Computed values

amorphous indium-zinc oxide (1:3 In:Zn), Zn atom (bonded to 5 O; 2.50 Å from the defect) at interstitial H (charge +1; as a hydroxyl; nearest metals Zn at 2.2 Å, Zn at 2.3 Å, Zn at 2.5 Å, Zn at 2.7 Å and Zn at 2.7 Å) / HSE06 on r²SCAN geometries (remark: such values missed their lab check; a learned potential made the glass) / zinc-67 quadrupolar coupling C_Q: 21.6 MHz
Si₂N₂O (amorphous, surface groups per nm²: 1.7 NH₂, 3.4 OH, 3.4 NH), etch step (*N)(*O)2SiF + H2O(g) → (*N)(*O)SiF(OH) + *OH (H2O breaking the Si-O back bond), at the Si initially bonded to F (1.59 Å), O (1.62 Å), O (1.62 Å) and N (1.70 Å), breaking its 1.62 Å bond, 1.18 nm² cell / transition-state theory on RPBE//r²SCAN+rVV10 (remark: r2SCAN+rVV10 missed its lab check on barriers; its edge-sharing tetrahedra may be unusually reactive; one patch of a glass that a learned potential made; one site of one small amorphous model; the surface is metastable, as it has a lower form) / log10 of the forward rate per vacant site (s⁻¹) from the gas at a reactant partial pressure of 1 Torr and 250 °C: -9.6 / log10 of the forward rate per vacant site (s⁻¹) from the gas at a reactant partial pressure of 1 Torr and 600 °C: -4.8 / common logarithm of the rate coefficient in s⁻¹ for crossing the barrier from the adsorbed state at 25 °C: -13.9 / common logarithm of the rate coefficient in s⁻¹ for crossing the barrier from the adsorbed state at 250 °C: -2.5 / common logarithm of the rate coefficient in s⁻¹ for crossing the barrier from the adsorbed state at 600 °C: 3.6
reaction TaHCp2* → TaH(Cp)* + (Cp)* on N-terminated ε-TaN(10-11) / rev-vdW-DF2 / Ta-C bond length in the transition state (breaking bond): 2.73 Å / imaginary frequency of the transition state (magnitude, rigid slab): 75 cm⁻¹ / q_ads(TS), net Bader charge: -0.28 e / zero-point energy correction to the forward activation energy: 0.03 eV
rutile TiO₂ (P4₂/mnm), Rh incorporated on the Ti sublattice, overall spin moment 3 μB when the defect charge is +2, 2 μB when it is +1 / HISS (remark: depends on the cell's size; the host itself traps this carrier about as well; this method missed its lab check) / (+2/+1) charge transition level above the VBM: 0.76 eV / (+2/+1) charge transition level below the CBM: 3.40 eV